When P incorporated interstitially just under the mixed Al–Sc termination of Al3Sc(111) (P areal density 1.1 nm⁻², energetically preferred site between 2.15 and 4.3 Å deep) is calculated with rev-vdW-DF2 (remark: a host atom moved far off its site; metastable, as a structure with a displaced host atom lies over 1 eV lower), the signed vertical distance of P above the clean slab's top atoms is -4.28 angstrom, the shortest P–Al distance is 2.27 angstrom, the shortest P–Sc distance is 2.77 angstrom and the P Bader charge is -2.46 e. When P in place of one Si atom 0.5 Å below the Si-terminated tetragonal MoSi2(112) surface is calculated with rev-vdW-DF2, the signed vertical distance of P above the clean slab's top atoms is -0.52 angstrom, the deviation of the phosphorus atom from the regular lattice position is 0.07 angstrom, the shortest P–Si distance is 2.46 angstrom, the shortest P–Mo distance is 2.52 angstrom, the P Bader charge is -0.72 e and the maximum atomic displacement d_max in the host is 0.42 angstrom. When the P adatom on the mixed Ni/Si-terminated NiSi(010) surface (axes b < a < c, 1.7 P atoms/nm², most stable site) is calculated with rev-vdW-DF2, the signed vertical distance of P above the clean slab's top atoms is 1.27 angstrom, the shortest P–Si distance is 2.22 angstrom, the shortest P–Ni distance is 2.26 angstrom and the P Bader charge is -0.85 e. When P substituting for one Cu atom in the first layer of the Cu(110) surface is calculated with rev-vdW-DF2, the signed vertical distance of P above the clean slab's top atoms is -0.05 angstrom, the deviation of the phosphorus atom from the regular lattice position is 0.05 angstrom, the shortest P–Cu distance is 2.42 angstrom, the P Bader charge is -0.43 e and the maximum atomic displacement d_max in the host is 0.06 angstrom.